First-principles data

1. Ta$_{2}$WAu (Ama2): PBEsol V/N 16.8 Å3/atom
2. F6Fr2NaRh (Fm-3m, cubic), Ca_Na defect, sublattice concentration 1/4: r²SCAN total spin magnetic moment of the cell 1 μ_B, maximum site-projected spin moment 0.268 μ_B
3. KNaGdTaO$_{5}$(100) slab (P4/nmm), 5.6 Å thick layer: HSE06 calculated band gap E$_{g}$ 4.13 eV
4. Pt$_{2}$Pd$_{2}$Ni$_{5}$(100) slab (C2/m), 15.6 Å thick layer: N12 (remark: doubtful: it includes the strain energy of another functional's geometry) specific surface energy 2.11 J/m²